Within DFT-LDA, CaCu4Bi2 (R-3m) is found to have a formation enthalpy of -0.09 eV per atom.